Task: estimate the r²SCAN+rVV10 result for Sn₇F₁₆ in C2/c, no. 15.
Answer: E_above_hull 5 meV per atom, cohesive energy 4.19 eV atom⁻¹, calculated density 4.97 g/cm3 and spin-orbit-corrected formation energy per atom -2.513 eV atom⁻¹